DFT results

Q: What does DFT-r2SCAN give for Mo_Si at the (112)[11̄0] symmetric tilt grain boundary in C11b WSi₂ (solute coverage of one atom per 0.82 nm²) (remark: not checked against measurements; the solute relaxes over 1 Å off that site)?
A: The min E_seg vs. substitutional solute in bulk WSi₂ (E_seg < 0: segregation favored) is -2.82 eV.